DFT results

## BaMoO4(101) (I4_1/a)/CdP2(100) (Pna2_1)
r²SCAN+rVV10 with HSE06 band edges results
valence band offset (BaMoO4 relative to CdP2): -3.18 eV
conduction band offset (BaMoO4 relative to CdP2): 0.233 eV

## MgSb2O6(001) (P4_2/mnm)/BaSnO3(100) (Pm-3m), fit 2
r²SCAN+rVV10 with HSE06 band edges results
valence band offset (MgSb2O6 relative to BaSnO3): -0.219 eV
conduction band offset (MgSb2O6 relative to BaSnO3): 0.469 eV

## R-3 ZnPdF6(01-12) on P21/c TaON(100)
r²SCAN+rVV10 with HSE06 band edges results
valence band offset (ZnPdF6 relative to TaON): -2.25 eV
conduction band offset (ZnPdF6 relative to TaON): -1.43 eV

## P-4m2 InGaAs2(100) [zincblende (110)] on I-42d CuInS2(101)
r²SCAN+rVV10 with HSE06 band edges results
valence band offset (InGaAs2 relative to CuInS2): 0.340 eV
conduction band offset (InGaAs2 relative to CuInS2): -0.289 eV

## ZrO2(100) (Pca2_1)/BeS(110) (F-43m)
r²SCAN+rVV10 with HSE06 band edges results
valence band offset (ZrO2 relative to BeS): -1.99 eV
conduction band offset (ZrO2 relative to BeS): -0.563 eV

## Pm-3m RbMnF3(100) on Fm-3m MgO(100)
r²SCAN+rVV10 with HSE06 band edges results
valence band offset (RbMnF3 relative to MgO): 0.00887 eV
conduction band offset (RbMnF3 relative to MgO): -1.20 eV

## Si3N4(10-10) (P31c)/CdP2(100) (Pna2_1)
r²SCAN+rVV10 with HSE06 band edges results
valence band offset (Si3N4 relative to CdP2): -0.934 eV
conduction band offset (Si3N4 relative to CdP2): 3.09 eV

## SiSe2(010) (Ibam)/CrN(100) (Fm-3m)
r²SCAN+rVV10 with HSE06 band edges results
valence band offset (SiSe2 relative to CrN): -1.39 eV
conduction band offset (SiSe2 relative to CrN): -0.351 eV